Simulation summary

| Compound | Space group | Case | experiment | Theory | Remark | Incompressibility [GPa] |
|---|---|---|---|---|---|---|
| Cu₄Ni₃Co | No. 99 | - | - | MACE-MPA-0 (machine-learned potential) | - | 160 |
| Pt₆CrY | No. 123 | - | - | PET-OMat-S (machine-learned potential) | - | 176 |
| Co4Ni3Pd | P2/m | - | - | MACE-MPA-0 (machine-learned potential) | - | 207 |
| Ti3Co4Al | P4/mmm | - | - | MACE-MPA-0 (machine-learned potential) | - | 171 |
| fluorite-type MgH₂ | - | - | MgH2 (distorted CaF2 type): bulk modulus = 47.4 GPa | PET-OMAD-S (machine-learned potential) | - | 60 |
| PtTiGe | No. 129 | - | - | PET-OMAD-S (machine-learned potential) | - | 137 |
| β-cristobalite SiO₂ | No. 122 | - | SiO2 (amorphous, fused quartz): bulk modulus = 36.9 GPa (293 K) | DFT-PBEsol | - | 22 |
| In₂PdNi₂ | No. 156 | - | - | hybrid DFT (HSE06) | - | 116 |
| Al₃InNAs₃ | No. 25 | - | - | MACE-MPA-0 (machine-learned potential) | - | 84 |
| full-Heusler SnNi₂Lu | - | - | - | DFT (LDA) | - | 148 |
| Sn₈AuPt₃ | No. 148 | - | - | PET-MAD-S 1.6 (machine-learned potential) | - | 89 |
| In3PAsSb | Pm | - | - | DFT-PBEsol | - | 53 |
| AlCr₂LuO₆ | No. 146 | using the ScCr₂AlO₆ cell parameters | - | HSEsol | - | 268 |
| CuTlTe2 | I-42d | - | - | PET-MAD-S 1.6 (machine-learned potential) | - | 45 |
| MgPbSSe | No. 166 | - | - | PET-MAD-S 1.6 (machine-learned potential) | - | 60 |
| Pt₈CoFe₂ | No. 12 | - | - | SevenNet-l3i5 (machine-learned potential) | doubtful: it relaxed to a cell whose proportions differ from the given one's by over 8% | 274 |
| TaAgO₃ | No. 221 | using the KTaO₃ cell parameters | - | hybrid DFT (HSE06) | - | 206 |
| Pd₃O₈ | No. 148 | - | - | MACE-MPA-0 (machine-learned potential) | - | 87 |
| VRuCoPd | Pmmm | - | - | PET-OMat-S (machine-learned potential) | - | 211 |
| Ga₄Co₅Mn | No. 123 | - | - | DFT (r2SCAN) | doubtful: the cell isn't fully relaxed | 179 |
| Sn₄Se₅S₃ | No. 6 | - | - | rVV10 | - | 33 |
| GaZnNi₄N₂ | No. 187 | - | - | DFT-PBEsol | - | 171 |
| RbCdSbCl6 | P312 | - | - | MACE-MPA-0 (machine-learned potential) | - | 11 |
| D0a Ni₃Nb | - | - | - | DFT (r2SCAN) | - | 231 |
| InCo₂Zr | No. 225 | - | - | PET-OMat-S (machine-learned potential) | - | 140 |
| Al₂NiCr | No. 123 | - | - | DFT-PBEsol | - | 150 |
| Ni₂FeTa | No. 123 | - | - | EAM (force field) | - | 213 |
| Hf₁₀Si₆C | No. 162 | - | - | PET-MAD-S 1.6 (machine-learned potential) | - | 135 |
| C₃GeSi₁₀ | No. 160 | - | - | SevenNet-l3i5 (machine-learned potential) | - | 110 |
| SrPd2In | Pmmn | - | - | SevenNet-l3i5 (machine-learned potential) | - | 46 |
| Xe | P63/mmc | - | bulk modulus = 4.3 GPa (hcp) | r2SCAN+D3(BJ) | - | 3 |
| TlMgO₆Br | No. 149 | - | - | DFT-PBEsol | - | 119 |